First-principles data

formula  case  method  remark  C_Q (e²qQ/h) of ⁶⁷Zn [MHz]
amorphous InGaZnO4 (cooled at 270 K/ps)  Zn atom (bonded to 4 O; 3.93 Å from the defect) (the lower in coupling of 2 such) at an O vacancy holding one H (charge +1; as H on metal; the missing O was bonded to 1 In, 1 Ga and 2 Zn; nearest metals Zn at 1.6 Å, In at 2.2 Å, Zn at 2.6 Å, Ga at 3.1 Å and In at 3.4 Å)  LAK on r2SCAN geometries  such values missed their lab check; a learned potential made the glass; includes a lasting rearrangement of the glass  16.0